Computed values

formula & symmetry & system & functional & remark & result \\
\hline
orthorhombic Mg-La compound MgLa2 & Cmcm & (001) surface plane, film thickness 5.7 Å & PBEsol+D3(BJ) & doubtful: the cells may differ in a second way, such as a distortion that only some of them made, so their differences needn't come from the stated change & mean density of states in a window of roughly ±0.2 eV centred on EF 1.453 states/eV per atom \\
monoclinic Mn-Co compound Mn5Co2 & C2/c & (100) surface plane, film thickness 10.7 Å & MEAM (force field) & - & surface energy per unit area 1.75 J m⁻² \\
orthorhombic Sc3Fe4Ge2Si2 & Immm & neutral Sc-on-Ge antisite defect, 33 atoms per supercell & r²SCAN & not the ground state & average outward displacement of the defect's nearest neighbors 0.118 Å; maximum atomic displacement in the host lattice 0.609 Å \\
TlSe-type In0.5Ga0.5Te & - & Nb on the Ga site, on 1 of 8 sublattice sites & r²SCAN & - & a-axis length 8.545 Å; length of lattice vector c 6.828 Å; ⟨d⟩ from the doped site to its 4 NNs 2.739 Å; change in cell volume per atom 0.656 % \\
monoclinic TaPtS2Se2 & Cm & two-dimensional structure, 4-layer & rVV10 & - & cleavage energy Ecl 0.50 J m⁻² \\
antiferrodistortive SrTiO3 & - & vanadium on the Sr site, on 1 of 8 sublattice sites & GGA-PBEsol & - & total magnetic moment per cell 3 Bohr magnetons \\
tetragonal Y-Ni-Zn-Ga compound Y2Ni3ZnGa4 & P-4m2 & neutral Zn-on-Ni antisite defect (4-fold site), 30 atoms per supercell & r²SCAN & - & average outward displacement of the defect's nearest neighbors 0.107 Å; maximum atomic displacement in the host lattice 0.109 Å \\
trigonal barium indium tungsten oxide (Ba3In2WO9) & P-3m1 & neutral missing Ba atom (site 2 of 2), 45 atoms per supercell & r2SCAN+rVV10 & - & calculated largest energy gap near the Fermi level 2.912 eV; calculated energy of the lowest unoccupied state relative to the highest occupied state 0.072 eV \\
tetragonal Mn-Pd-Al compound MnPd4Al5 & P4/mmm & - & GGA-PBEsol & - & magnetic moment per atom 0.12 μB per atom \\
CaPdRuGe2 & I-4m2 & Pt substituting for Pd, 1 in 5 & GGA-PBEsol & - & mean density of states in a window of roughly ±0.4 eV centred on EF 0.399 states/eV per atom \\
Zr6CI12 & R-3 & - & LDA & - & calculated largest energy gap near the Fermi level 1.034 eV; calculated energy of the lowest unoccupied state relative to the highest occupied state 0.227 eV \\
cubic potassium lead oxide (K2Pb2O3) & I213 & neutral O self-interstitial, 28-atom simulation cell, with respect to the elemental phases & GGA-PBEsol & - & E_f -0.23 eV \\
tetragonal tantalum titanium oxide (TaTi2O6) & P42/mnm & (001) surface plane, film thickness 8.9 Å & BLYP & - & electron affinity (EA) 3.13 eV \\
YbNi2AsP & Fmm2 & - & HISS & - & mean atomic volume 14.7 A^3/atom \\
tetragonal Sc-Ir-Cu compound Sc3Ir2Cu & P4/mmm & - & r2SCAN+D3(BJ)+SOC & doubtful: it includes the strain energy of another functional's geometry & ΔHf -0.86 eV per atom \\
orthorhombic potassium gold cobalt oxide (K2AuCoO4) & Amm2 & (010) surface plane, film thickness 11.1 Å & GGA-PBEsol & - & magnetic moment per atom 0.25 μB per atom \\
tetragonal SrBe2PAs & I4mm & (100) surface plane, film thickness 3.7 Å & r²SCAN & doubtful: the cells may differ in a second way, such as a distortion that only some of them made, so their differences needn't come from the stated change & IP 4.65 eV \\
Mg4CuZn & I422 & - & r2SCAN+D3(BJ) & doubtful & mean density of states in a window of roughly ±0.2 eV centred on EF 0.289 states/eV per atom \\
BaInO3 & Pm-3m & Hg substituting for In, 1 in 7 & SG4 & - & mean density of states in a window of roughly ±0.4 eV centred on EF 0.754 states/eV per atom \\
monoclinic ordered InSbSe0.25S0.75 & Cm & - & HSE06+D3 & - & mean atomic volume 32.1 A^3/atom \\
trigonal nickel copper tin antimonide (Ni6Cu3Sn2Sb) & P-3m1 & Pd on the Ni site (next to 4 Cu, 1 Sb and 3 Sn), on 1 of 24 sublattice sites & r²SCAN & - & a-axis length 4.200 Å; length of lattice vector c 10.28 Å; ⟨d⟩ from the doped site to its 8 NNs 2.641 Å; change in cell volume per atom 0.877 % \\
tetragonal Cd2SPo & I-42d & Se on the Po site, on 1 of 8 sublattice sites & r²SCAN & - & substitution energy E_sub -0.75 eV \\
orthorhombic Ta-W-Mo compound Ta3W2Mo3 & Immm & (100) surface plane, film thickness 6.4 Å & r²SCAN & doubtful: the cells may differ in a second way, such as a distortion that only some of them made, so their differences needn't come from the stated change & work function Φ 3.96 eV \\
trigonal Rh-Ni-Zn compound Rh2NiZn3 & P-3m1 & Al on the Zn site (next to 1 Ni, 7 Rh and 6 Zn), on 1 of 18 sublattice sites & optPBE-vdW & doubtful: it includes the strain energy of another functional's geometry & substitution energy E_sub -1.61 eV \\